Calculated properties

Compound & Symmetry & Case & Method & Remark & Result \\
\hline
ordered K₀.₆Na₀.₄I(010) & Immm, orthorhombic & 13.7 Å thick film & HISS & - & calculated Eg (direct) 5.190 eV \\
BaCd₂ & Imma, orthorhombic & - & HSE12 & - & density of states within about 0.2 eV of the Fermi energy 0.564 states/eV per atom \\
Hf₄NbMoC₅N & P1, triclinic & - & HISS+SOC & - & calculated band gap Eg 0.00 eV \\
NbSiSe & P4/nmm, tetragonal & 2D sheet, 3-layer stack & HSE06+D3(BJ) & - & density of states within about 0.2 eV of the Fermi energy 0.312 states/eV per atom \\
Hf2ZrTiN4 & R-3m & (11-20) surface, 7.9 Å film & PBEsol+DMFT & - & largest long-lived d-shell local moment in the paramagnetic state 0.117 μ_B; largest instantaneous d-shell moment m_inst 1.448 μ_B; quasi-particle mass in units of the bare band mass 1.046 \\
Pt₄Ni₂GeSi₂ & Pm, monoclinic & - & HSE06 & - & density of states within about 0.4 eV of the Fermi energy 0.166 states/eV per atom \\
Zr₃Rh₂AuAl₃ & P-62m, hexagonal & point defect V_Al⁰, 27-atom simulation cell, with respect to the elemental phases & HSE06 & doubtful: it includes the strain energy of another functional's geometry & formation enthalpy 2.57 eV \\
Au2InAl3 & P-4m2 & neutral Au-on-In antisite, 24-atom cell & r²SCAN & - & average outward breathing displacement of the defect's nearest neighbours -0.041 Å; maximum host-atom displacement 0.112 Å \\
GdTi2Ir2 & Fmmm & - & r²SCAN & - & volume 19.3 Å3/atom \\
Sr₂AuCu & P2₁/m, monoclinic & - & vdW-DF & - & density of states within about 0.2 eV of the Fermi energy 0.555 states/eV per atom \\
NiAgCu₂In₂ & P3m1, trigonal & - & PET-OMat-S (machine-learned potential) & - & elastic constant C44 24.47 GPa; Poisson's ratio (Voigt–Reuss–Hill average) 0.370; polycrystalline longitudinal sound velocity 3.892 km/s; shear sound speed (polycrystalline) 1.769 km/s; Debye temperature ΘD from the average sound velocity 236.7 K \\
Cd2OS & P3m1 & - & B3LYP & - & calculated largest energy gap near the Fermi level 0.895 eV; calculated energy gap between occupied and unoccupied states 0.895 eV \\
Sc₆Ir₅Pt(010) & Cmmm, orthorhombic & 19.9 Å thick film & r²SCAN & - & WF 4.06 eV \\
ScBi₂SbTe₆ & Pm, monoclinic & - & HSE06+D3 & - & unit-cell parameter a 7.451 Å; b-axis length 4.268 Å; length of lattice vector c 10.71 Å; density ρ 6.775 g/cm^3; mean distance to the closest neighbouring atom 2.952 Å; cell angle beta (conventional cell) 103.5 degrees \\
cinnabar-phase cadmium telluride & - & - & optB88-vdW & - & calculated energy gap between occupied and unoccupied states 0.099 eV \\
LaScP(100) & I4/mmm, tetragonal & 8.3 Å thick film & r2SCAN+SOC & - & density of states within about 0.2 eV of the Fermi energy 1.151 states/eV per atom \\